Simulation summary

Within PBEsol, a Mo substitutional on Cr (MoCr) in La₂CrAl₃ intermetallic (P6₃/mmc, No. 194) (sublattice concentration 1/6) is found to have a substitution energy E_sub of -0.27 eV.
A Ni substitutional on Li (NiLi) in Li₂O (lithium oxide) (Fm3̄m, No. 225) (sublattice concentration 1/32) was studied in TASK, where its total spin moment per cell equals 1 μ_B and its largest local magnetic moment (spin contribution) equals 0.996 μ_B.